First-principles data

Q: What does HSE06 give for Ga$_2$SiGeO$_6$ (space group P31m)?
A: The electron effective mass m* is 0.32 m₀.

Task: estimate the r2SCAN result for Hg$_2$CdMg$_2$Te$_5$ (space group C222).
Answer: electron effective mass m* 0.10 m₀

Q: What does LDA give for Pt$_2$K$_2$RbCsTe$_4$ (space group C2) (remark: doubtful)?
A: The electron effective mass m* is 0.42 m₀.

Q: What does PBEsol give for rock salt magnesium telluride (remark: doubtful)?
A: The electron effective mass m* is 0.21 m₀.